aminated m-HfO2(001) surface with 3.8 bridging NH2 and 3.8 bridging OH groups per nm², following uptake of 5.7 HF molecules per nm², surface unit cell of 1.05 nm² by r2SCAN+rVV10 (remark: a rebuilt layer, which a real surface needn't reach; from a provisional projection; the starting surface has a lower form) → baseline mean ICOHP per surviving N–Hf back bond, prior to modification, surface N that goes on to bond 1 added H -4.44 eV, final-state average ICOHP of the unbroken back bonds to Hf of surface N atoms having 1 added H neighbors -3.02 eV